Calculated properties

the reaction Mo(PhMe)2* → Mo(cyclo[C(CH2)CHCHCHCHCH])(PhMe)* + H* on Mo(110) by optB88-vdW//rev-vdW-DF2 (remark: the same calculation in rev-vdW-DF2 missed its lab check) => energy barrier for the surface reaction from the adsorbed initial state 0.47 eV, Ea,app (from the gas-phase reactant) -1.47 eV